First-principles data

the reaction C2H4* + O* → CH2CH* + OH* on Rh(100) by harmonic transition-state theory on rev-vdW-DF2 (remark: this method missed its lab check on barriers) → log₁₀(k_1/s⁻¹), forward step, per site with θ = 1 for each adsorbed reactant, T = 200 °C 1.7, log₁₀(k_1/s⁻¹), forward step, per site with θ = 1 for each adsorbed reactant, T = 300 °C 3.5, log₁₀(k_1/s⁻¹), forward step, per site with θ = 1 for each adsorbed reactant, T = 400 °C 4.7, log₁₀(k_−1/s⁻¹), reverse step, per site with θ = 1 for each reacting adsorbate, T = 300 °C 1.9
2H-MoTe2 (P63/mmc) substitutionally doped with arsenic to 2.6×10²⁰ cm⁻³ (1% of the tellurium sites), layered bulk, neutral dopants in a periodic supercell, undoped r2SCAN+rVV10 lattice parameters, without SOC by TASK on r2SCAN+rVV10 geometries (remark: the same calculation in HSE06 missed its lab check) → computed bandgap shift upon doping, measured between the host-like band edges -0.052 eV
CH3OH* + Cl* → CH3O* + HCl* over Mo(110) at an Cl precoverage of 8.9 per nm², lateral cell area: 1.12 nm² by r2SCAN+rVV10//rev-vdW-DF2 (remark: not checked against measurements; the layer rearranges into a higher form than its reference, and a lower one may exist) → reaction energy with each species adsorbed separately -0.13 eV
H at an interstitial site in amorphous In-W-Zn oxide (In:W:Zn = 3:1:2 at. ratio), structure 1, 155 atoms per cell, E_F = E_C, μ = ½E(H2) by HISS (remark: a learned potential made the glass; the activation energy is too high, to judge by measurements on In-Ga-Zn oxides) → E_f + E_m (lowest formation energy, long-range migration barrier), q = +1 0.94 eV
TaTiN2 (#141), palladium-for-nitrogen substitution (Pd_N), ordered alloy by r²SCAN → q_Bader(Pd) -1.13 e, magnetic moment on the Pd atom 0 μB, defect relaxation volume 14.3 Å^3, shortest palladium-titanium distance 2.31 Å, shortest palladium-tantalum distance 2.44 Å, shortest palladium-nitrogen distance 2.89 Å
wurtzite GaN (P63mc), Ca on Ga's site next to interstitial Be, charge +1, C1 but nearly Cs symmetry, atom: the defect's Be, with 3 N and 5 Ga as neighbours by r²SCAN (remark: further local modes may be missing) → on-site IFC along the stiffest principal axis (rest of the lattice fixed) 25.4 eV/Å², self-force constant along the middle principal axis with the rest of the lattice frozen 16.6 eV/Å², lowest eigenvalue of the single-atom Hessian (all other atoms frozen) 8.73 eV/Å²
stibnite Sb2S3 (#62), zirconium-for-antimony substitution (Zr_Sb), Wyckoff 4c, CN = 5 (S), d_avg = 2.70 Å by r2SCAN+rVV10 → d_NN(Zr–S) at q = +1 2.60 Å, magnitude of the Zr displacement from its lattice site for defect charge +1 0.34 Å, d_NN(Zr–S) at q = -1 2.62 Å, magnitude of the Zr displacement from its lattice site for defect charge -1 0.32 Å
Si vacancy near the interface of nitrided SiO2 on Si(110), 2.7 Å on the Si side of interface 1, site bonded to 4 Si atoms by r²SCAN (remark: one site in one model; a nearby site is lower; a lower state of another sort isn't counted; the defect moves or rebonds away from this site; includes a wider rearrangement of the stack; its rebonding leaves an atom further out short of a bond; not converged with the cell's size; the same calculation in HSE06 missed its lab check) → energy of the +1/0 charge transition level above the valence-band maximum of silicon 0.11 eV
rhombohedral TiBaO3, tantalum at an interstitial site (Ta_i), chemical potentials referenced to the elemental phases by r2SCAN with HSE06 band edges (remark: a lower state may be missing; the guest may have taken a host atom's site; not checked against measurements) → midgap formation energy -0.61 eV, most stable charge state with the Fermi level at midgap 4 e
clean Ru(0001), band of the umbrella of CH3 bonded to three Ru (one mode per cell) at the reacting site after the step SiMe3* → SiMe2* + Me* (earlier: SiMe3(NMe2) dissociates at its bond to NMe2), A_cell = 1.0 nm² by r2SCAN+rVV10 (remark: such values missed their lab check in r2SCAN+rVV10; the product may have lower forms) → harmonic normal-mode frequency 1172 1/cm, harmonic frequency with H replaced by D 882 1/cm
β-Si3N4(0001) covered with NH2 (6.0 nm⁻²) and NH (6.0 nm⁻²), band of the N-C stretch of CH3 bonded to N (mixed with the N-C stretch of CH2 bonded to C and N; C-C stretch of CH3 bonded to C; the higher in wavenumber of 2 such; one mode per cell) at the reacting site before the step N-Hf(NH2)(NEtMe)2* + NH3 → N-Hf(NH2)2(NEtMe)* + HNEtMe (earlier: Hf(NEtMe)4 binds at N-H and loses NEtMe as HNEtMe, then NH3 replaces the grafted group's NEtMe with NH2, releasing HNEtMe), A_cell = 1.5 nm² by r2SCAN+rVV10 → ⟨d⟩ of the stretching bonds 1.451 Å, k_∥ (Cartesian, interatomic, along the bond) 19.5 eV/Å², band composition (share of the assigned motion) 37 %
zinc-blende GaAs (F-43m), Ga on As's site next to interstitial H, net spin 1 μB at charge 0 and 0 μB at charge -1 by DD-r2SCAN → E(0/−) - E_VBM 0.46 eV, E_CBM - E(0/−) 0.89 eV
amorphous In-Ga-Zn oxide (In:Ga:Zn = 1:3:6), Ga atom (bonded to 4 O; 3.96 Å from the defect) at an O vacancy with one H 4.2 Å away (charge -1; as H on metal; the missing O was bonded to 1 Ga and 3 Zn; the metals nearest to the vacant site are Zn at 1.4 Å, Zn at 1.4 Å, Zn at 1.6 Å, Zn at 3.4 Å and Zn at 3.4 Å) by HSE06 on r2SCAN geometries (remark: such values missed their lab check; a learned potential made the glass; metals trap two of the electrons, and in HSE06 such forms are almost never as stable as charge +1) → ⁷¹Ga quadrupole coupling constant (C_Q) -21.9 MHz
polar orthorhombic (Pca21) ZrO2 with Ce on 12.5% of the cation sites, (001) film at -2% biaxial strain, one quasi-random Zr28Ce4O64 cell, uniform polarization reversal with oxygen crossing the cation planes, through Pbcm by HSE06 on r2SCAN+rVV10 geometries (remark: not checked against measurements) → polarization switching barrier 147.2 meV per formula unit
RhSi (#62), titanium-for-silicon substitution (Ti_Si), Δμ_i ≤ 0 and vacancy E_f ≥ 0 as the only bounds on the rich limits, no limits from other compounds by optB86b-vdW on r2SCAN geometries (remark: not checked against measurements) → solution energy of Ti under Rh-rich conditions, relative to bulk Ti -0.62 eV, solution energy of Ti under Si-rich conditions, relative to bulk Ti 0.95 eV
monoclinic ZrO2, bismuth-for-zirconium substitution (Bi_Zr), charge 0, spin 1/2, about C1 symmetry, nucleus: O with 2 Zr at 2.07 to 2.09 Å and 1 Bi at 2.20 Å, 2.2 Å from the atom with the most spin by DD-PBE0 on HSE06 geometries (remark: this charge is never the stable one) → isotropic ¹⁷O HFCC -13.6 MHz, anisotropic ¹⁷O hyperfine coupling constant b (A∥ = a + 2b) -13.1 MHz, ¹⁷O C_Q -2.34 MHz, net spin within the atom's Voronoi cell 0.077 electrons
bimolecular gas-phase abstraction step CH3 + IrCl(CO)3 → CH3Cl + Ir(CO)3 by CCSD(T)//ωB97X-D3(BJ) (remark: the same calculation in ωB97M-V missed its lab check on activation energies; strong spin-orbit coupling is left out; its basis overbinds saddles with such heavy atoms, so the barrier is probably too low) → enthalpic barrier at 298 K from infinitely separated reactants along the doublet reaction path 83.3 kJ/mol
ordered Sc0.125Al0.875N (#8), rhenium-for-aluminum substitution (Re_Al), alloy with ordered site occupancy, 2a crystallographic site with 4 adjacent nitrogen atoms, 1.91 Å away on average by r2SCAN with HSE06 band edges (remark: spin-orbit coupling matters here, and is left out; less sure for a partly filled d or f shell; an unsure finite-size correction; the host's gap may be too narrow) → E(3+/2+) - E_VBM 1.08 eV, E_CBM - E(3+/2+) 4.27 eV
near-interfacial H_i defect in an a-La2O3/a-SiO2 stack, on the a-SiO2 side, 3.5 Å from interface 2, bonds: 1 O at charge +1, 1 Si at charge -1 by HSE06 (remark: one site in one model; its depth differs with its charge) → net magnetic moment (spin only) in charge state -1 0.00 μB, minimum bond length at the H atom (H–Si bond), charge state -1 1.472 Å, IAO-based partial atomic charge on H at total charge -1 -0.20 e
ZnSe, platinum-for-zinc substitution (Pt_Zn), chemical potentials referenced to the elemental phases by rev-vdW-DF2 with HSE06 band edges (remark: not checked against measurements) → midgap formation energy 2.87 eV, most stable charge state with the Fermi level at midgap 0.00 e
hydroxylated α-cristobalite SiO2(101) (single silanols, 4.9 OH/nm²), band of the rock of CH3 bonded to O (6 modes per cell) at the reacting site after the step O-H* + Si(nPr)(OMe)3 → O-Si(OMe)3* + C3H8, A_cell = 1.6 nm² by rev-vdW-DF2 (remark: not checked against measurements; the product may have lower forms) → surface-normal component of the infrared intensity per cell 7.0 km/mol
CdI2-type HfS2, carbon-for-hafnium substitution (C_Hf), growth conditions chosen to minimise the dopant's formation energy, chemical potentials of 0 eV (C) and -5.1 eV (Hf) referenced to the elements by r2SCAN+rVV10 with HSE06 band edges (remark: not checked against measurements) → defect formation energy at the valence band maximum (q = +2) 2.97 eV, defect formation energy at the valence band maximum (q = +1) 3.81 eV, defect formation energy at the valence band maximum (q = 0) 3.49 eV, defect formation energy at the valence band maximum (q = -1) 5.05 eV, defect formation energy at the valence band maximum (q = -2) 6.55 eV, midgap formation energy 3.49 eV
P21/c ZrO2 with 3.12% of the cations replaced by Mg and 3.12% by Mo, fully relaxed Zr30MgMoO64 supercell, one special quasi-random structure by r2SCAN+rVV10 → mean Zr bond length 2.139 Å
SiO2 on Si3N4, N atom (bonded to 3 Si at 1.66 to 1.84 Å; 2.8 Å from the defect's centre; 0.9 Å into the amorphous Si3N4 from the interface) at an O vacancy (charge -2; 0.4 Å into the amorphous SiO2 from the interface) in a stack by PBEsol ΔSCF on HSE06 geometries (remark: atoms' shifts narrowly missed their lab check; one small model of the interface; the carrier is trapped on other atoms nearby) → ΔE_B(N 1s) relative to the same atom in the defect-free system -2.50 eV, initial-state N 1s binding energy shift relative to the same atom in the defect-free structure -2.31 eV, contribution of final-state screening to the nitrogen 1s XPS shift compared with the same atom without the defect -0.19 eV
P-segregated Cu(111)/wz-AlN(000-1) coincidence interface, N-terminated, interfacial solute density of one atom per 0.72 nm², 13:9 surface cells in coincidence at 13.9°, AlN side strained by -2.2% and -2.2% by RPBE (remark: not checked against measurements; an idealized interface, with no sites tried inside the AlN; the cell's two interfaces act on each other across the thin layer) → min E_seg vs. substitutional solute in bulk Cu (E_seg < 0: segregation favored) -0.42 eV
WS2 (#194), 2H, (10-10)[-12-10] shear, all other stress components relaxed by r2SCAN+rVV10 (remark: not checked against measurements; approximate; only a few wavevectors were tested) → critical true stress σ_c (elastic instability occurs first) 11.4 GPa, engineering shear strain at which the crystal first becomes unstable 13.9 %
the reaction SiI3OCH3* → CH3O* + SiI3* on Si-terminated HfSi(210) (axes b < c < a) by harmonic transition-state theory on rev-vdW-DF2 (remark: this method missed its lab check on barriers; the path may rise further; it probably has a faster way to split; only an estimate, as no saddle converged) → log10 of the probability of reaction per surface impingement from the gas at 300 °C 0.0
indium zinc oxide (amorphous, 1 In per 2 Zn), Zn atom (bonded to 5 O; to 4 O without the defect; 3.67 Å from the defect) at an O vacancy holding one H (charge -1; as H on metal; the missing O was bonded to 4 Zn; nearest metals Zn at 1.7 Å, Zn at 1.8 Å, Zn at 2.3 Å, Zn at 3.2 Å and Zn at 3.4 Å) by r²SCAN (remark: not checked against measurements; a learned potential made the glass; it may ionize in a larger cell; metals trap two of the electrons, and in HSE06 such forms are almost never as stable as charge +1; includes a lasting rearrangement of the glass; without the cell's charged background, about 0.2 eV higher per unit of positive charge; with the core hole its sign may differ) → initial-state Zn 1s core-level binding energy shift relative to the Zn average in the defect-free film -0.24 eV, initial-state chemical shift of the Zn 1s XPS binding energy from the same atom's defect-free value 0.09 eV
monolayer H-WTe2 on a polar monolayer of α-In2Se3-type Ga2S3, 1×1 on 1×1 cells, the polar layer strained to fit, the polar layer's dipole towards H-WTe2, which lies on its fourfold side by optB86b-vdW (remark: not checked against measurements) → vacuum-aligned VBM (upper-side vacuum) -4.873 eV, E_CBM − E_vac (top side) -3.720 eV
InP (#216), In recoil, 4 P nearest neighbours, 144-atom supercell at 0 K, initial velocity ~3° from [111] and 3° from the vector to one of those neighbours, aimed to miss the P atom 2.5 Å ahead by 0.1 Å by r2SCAN molecular dynamics (remark: not checked against measurements) → excess energy of the relaxed damaged cell over the undamaged cell following a recoil of 11.9 eV 7.53 eV
Fe on Si's site near the interface of pseudomorphic Si0.75Ge0.25 on Si(001), 2.1 Å deep in Si0.75Ge0.25, measured from interface 1, 4-fold coordinated by Si by HSE06 (remark: one site in one model; one charge is only metastable) → vertical charge transition level above the Si0.75Ge0.25 VBM (charge +1 → 0) -0.09 eV, lattice relaxation energy following the vertical +1 → 0 transition 0.02 eV, configuration coordinate displacement ΔQ for the +1/0 transition 1.7 amu^½ Å
(21-34) twin interface in Hf (hcp) by RPBE (remark: not checked against measurements) → interfacial work of separation 2.78 J m-2